First-principles data

We ran RPBE ΔSCF on r²SCAN+rVV10 geometries on a surface Co atom (bonded to H and 9 Co, and to C of the adsorbate; level with the adsorbate-free surface's top heavy atom) beside the adsorbed product of the step NMe2* → MeN=CH2* + H* (earlier: NMe2 is adsorbed alone) on pristine cobalt (0001) substrate (coverage 1.19 per nm²) (remark: its lab check passed, but had no case like this; the product may have lower forms; about the mean of a spin-split line) and found that its core-level Co 2p3/2 binding-energy shift (relative to the substrate's own line) is -0.09 eV.